First-principles data

ScBr3 + AlH2 → AlH2Br + ScBr2 reaction with all species adsorbed on Al/Sc-terminated Al3Sc(111)
functional: harmonic transition-state theory on RPBE//rev-vdW-DF2
log10 of the forward rate constant in s⁻¹ (200 °C, per site at unit coverages): -1.4
log10 of the forward rate constant in s⁻¹ (300 °C, per site at unit coverages): 1.0
log10 of the forward rate constant in s⁻¹ (400 °C, per site at unit coverages): 2.7
log10 of the backward rate constant in s⁻¹ (300 °C, per site at unit coverages): 9.3

an O vacancy near the interface of SiO2 on GaN(1-100), 3.5 Å into the amorphous SiO2 from interface 2, at a site bonded to 2 Si
functional: r2SCAN
remark: one site in one model; the same calculation in HSE06 missed its lab check
transition level above valence band of GaN (+2/0): 1.47 eV

the gas-phase ion-pair formation e⁻ + MoCp(CO)2(NO) → Mo(CO)2(NO)⁺ + Cp⁻ + e⁻
functional: PBE0-D3(BJ)//ωB97X-D3(BJ)
remark: not checked against measurements
thermochemical threshold energy at 0 K: 10.00 eV

gaseous InMe(AsH3), name: (arsine)(methyl)indium
functional: ωB97M-V//ωB97X-D3(BJ)
remark: more diffuse functions might bind the anion more
change in the anion's energy on relaxing from the neutral's geometry: -0.01 eV